1. HgMg3Te5Zn [R3m, #160]: SCAN (remark: doubtful: it includes the strain energy of another functional's geometry) formation energy per atom -0.70 eV per atom
2. Cd2SSeTe2Zn2 [Amm2, #38], -2.4% biaxial strain parallel to (001): GLLB-SC CBM effective mass 0.11 m₀
3. Fe2PtRh5 [I4/mmm, #139]: PBEsol+DMFT highest long-lived on-site d-electron moment in the paramagnetic (PM) phase 2.540 μ_B, highest instantaneous on-site magnetic moment of the d electrons 2.822 μ_B
4. CaCu4In [F-43m, #216], +3% biaxial strain parallel to (110): OFR2 electronic DOS in a window of about ±0.2 eV centered on the Fermi energy 0.476 states/eV per atom
5. Cs2F6Re [P-3m1, #164], +1.5% biaxial strain parallel to (0001): GGA-PBEsol magnetization M 0.33 Bohr magnetons per atom
6. LaZn3Al [I4mm], -1.6% uniaxial strain along [110]: WC electronic DOS in a window of about ±0.2 eV centered on the Fermi energy 0.452 states/eV per atom, E_strain 1.573 meV per atom, uniaxial stress (tension positive) -1.770 GPa
7. CrZn [P4/nmm, #129], up-up-down-down antiferromagnetic order: LDA atomic volume 12.1 Å³ per atom
8. MnO8Sb2Sn [Cmmm, #65]: rMS-RPBEl (remark: not the ground state) magnetization M 0.41 Bohr magnetons per atom
9. Ga7Ge5 [Cm, #8]: PET-OMAD-S (machine-learned potential) (remark: doubtful) lowest zone-center optical phonon frequency (negative if imaginary) 24.79 1/cm
10. BaPdZn3 [Pm-3m, #221]: MACE-MPA-0 (machine-learned potential) atomic volume 24.6 Å³ per atom
11. Co2Hf3Mn2 [C2/m, #12]: GGA-PBEsol calculated band gap 0.00 eV
12. BaZnAlGa2 [Imm2]: HSE Debye temperature (elastic) 302.3 K